Calculations on SiGe (No. 187) with GFN1-xTB (tight binding) yield a lowest Γ-point phonon frequency excluding acoustic modes (imaginary reported as negative) of 49.64 cm-1.